First-principles data

orthorhombic Co$_5$Ru$_3$ [Pmm2] | MACE-MPA-0 (machine-learned potential) | bulk modulus 229 GPa
rhombohedral Hf$_2$S$_6$Zr [R$\bar{3}$], +1% (0001) biaxial strain | PBE+D3(BJ) | volume 21.9 Å³ per atom
CoNiCu [P3m1], +1.5% biaxial strain in the (10-10) plane | EAM (force field) | volume 11.5 Å³ per atom
arsenic trisulfide (As$_2$S$_3$), nanosheet | PBEsol | electron affinity 3.82 eV